Simulation summary

rhombohedral HgGa4P4Se in R3m; r²SCAN shifted to the HSE06 gap; refractive index at long wavelengths 3.02; electronic permittivity 9.12; refractive index at 589 nm 3.43; birefringence at long wavelengths 0.123; birefringence at 589 nm 0.170; onset of direct absorption at 1 per μm 1.77 eV
monoclinic barium aluminosilicate in P2_1/c; r²SCAN shifted to the HSE06 gap; refractive index at long wavelengths 1.57; electronic permittivity 2.46; refractive index at 589 nm 1.58; birefringence at long wavelengths 0.008; birefringence at 589 nm 0.008; Abbe number 74 [experimental value: refractive index = 1.5824 (paracelsian, at 589 nm); BaAl2Si2O8 (celsian, C2/c): size of the birefringence = 0.01 (at 589 nm)]
rhombohedral Li3SmS3 in R-3; r²SCAN shifted to the HSE06 gap; refractive index at long wavelengths 2.13; electronic permittivity 4.55; refractive index at 589 nm 2.22; birefringence at long wavelengths 0.028; birefringence at 589 nm 0.034; Abbe number 17
orthorhombic gallium(III) oxide in Cmc2_1; r²SCAN shifted to the HSE06 gap; refractive index at long wavelengths 1.68; electronic permittivity 2.83; refractive index at 589 nm 1.71; birefringence at long wavelengths 0.031; birefringence at 589 nm 0.031; Abbe number 38 [experimental value: Ga2O3 (C2/m): refractive index = 1.93, electronic permittivity = 3.61]
monoclinic ZrPO4 in Cm; r²SCAN shifted to the HSE06 gap; refractive index at long wavelengths 1.85; electronic permittivity 3.43; refractive index at 589 nm 1.89; birefringence at long wavelengths 0.149; birefringence at 589 nm 0.166; Abbe number 33
trigonal BaCo2F6 in P-31m; r²SCAN+U shifted to the HSE06 gap; refractive index at long wavelengths 1.49; electronic permittivity 2.21; refractive index at 589 nm 1.49; birefringence at long wavelengths 0.007; birefringence at 589 nm 0.008; Abbe number 76
monoclinic LiTa3O8 in C2/c; r²SCAN shifted to the HSE06 gap; refractive index at long wavelengths 2.12; electronic permittivity 4.49; refractive index at 589 nm 2.17; birefringence at long wavelengths 0.100; birefringence at 589 nm 0.111; Abbe number 31
BaPuO3 in Pm-3m; r²SCAN shifted to the HSE06 gap; refractive index at long wavelengths 2.01; electronic permittivity 4.05; refractive index at 589 nm 2.05; Abbe number 36; onset of direct absorption at 1 per μm 4.10 eV; calculated onset above band gap 0.63 eV
TiOF in P41212; r²SCAN+U shifted to the HSE06 gap; refractive index at long wavelengths 1.90; electronic permittivity 3.61; refractive index at 589 nm 1.96; birefringence at long wavelengths 0.047; birefringence at 589 nm 0.046; onset of direct absorption at 1 per μm 2.87 eV
tetragonal Cs2PoBr2Cl4 in I4/mmm; r²SCAN shifted to the HSE06 gap + spin-orbit coupling; refractive index at long wavelengths 2.04; electronic permittivity 4.17; refractive index at 589 nm 2.21; birefringence at long wavelengths 0.152; birefringence at 589 nm 0.259; Abbe number 5.8
PbCrTcO6 in P312; r²SCAN shifted to the HSE06 gap; refractive index at long wavelengths 3.74; electronic permittivity 14.0; refractive index at 589 nm 2.19; birefringence at long wavelengths 0.588; birefringence at 589 nm 1.834; onset of direct absorption at 1 per μm 0.80 eV
monoclinic RbBeInF4 in P2_1/m; r²SCAN shifted to the HSE06 gap; refractive index at long wavelengths 1.65; electronic permittivity 2.72; refractive index at 589 nm 1.71; birefringence at long wavelengths 0.133; birefringence at 589 nm 0.199; Abbe number 13
cubic Cs2NaInH6 in Fm-3m; r²SCAN shifted to the HSE06 gap; refractive index at long wavelengths 1.90; electronic permittivity 3.61; refractive index at 589 nm 1.97; onset of direct absorption at 1 per μm 4.06 eV; calculated onset above band gap 1.85 eV; onset of direct absorption at 10 per μm 4.77 eV
trigonal KGd(SeO4)2 in P-3m1; r²SCAN shifted to the HSE06 gap; refractive index at long wavelengths 1.63; electronic permittivity 2.65; refractive index at 589 nm 1.65; birefringence at long wavelengths 0.036; birefringence at 589 nm 0.037; Abbe number 51
monoclinic Ag2CuAlO4 in P2/m; r²SCAN shifted to the HSE06 gap; refractive index at long wavelengths 2.77; electronic permittivity 7.69; refractive index at 589 nm 3.86; birefringence at long wavelengths 0.322; birefringence at 589 nm 1.094; onset of direct absorption at 1 per μm 1.98 eV
AcBrCl2 in Pm; r²SCAN+rVV10 shifted to the HSE06 gap; refractive index at long wavelengths 1.88; electronic permittivity 3.55; refractive index at 589 nm 1.92; birefringence at long wavelengths 0.031; birefringence at 589 nm 0.033; Abbe number 39